Simulation summary

According to DFT (LDA), KTlBr2 (P-3m1) has a hole conductivity effective mass (directional harmonic mean) of 0.834 m_0, a Hill shear modulus of 7.78 GPa, a Hill Young's modulus EH of 20.96 GPa, an elastic tensor component C11 of 26.73 GPa and an elastic tensor component C12 of 19.16 GPa.

According to DFT-PBE, Cd3BeSe2Te2 (P3m1) has a hole conductivity effective mass (directional harmonic mean) of 0.252 m_0.

At the DFT-PBE level, InB2AlP4 (Amm2) (-1% uniaxial strain along [001]) shows a hole conductivity effective mass (directional harmonic mean) of 0.279 m_0, a strain energy of 0.972 meV per atom and a uniaxial normal stress (compression negative) of -1.759 GPa.

According to DFT (LDA), high quartz (silicon dioxide) (remark: doubtful) has a hole conductivity effective mass (directional harmonic mean) of 2.602 m_0.